SiO$_{2}$(101) (α-cristobalite, 4.9 single silanols/nm²), band of the bend of OH bonded to Si (mixed with the Si-O stretch of OH bonded to Si; one mode per cell) at the reacting site after the step O-HfCl3* + H2Se → O-HfCl2(SeH)* + HCl (earlier: HfCl4 binds at O-H and loses Cl as HCl), in-plane cell area of 1.6 nm² by r2SCAN+rVV10 (remark: the product may have lower forms) => share of the named motion in the band 62 %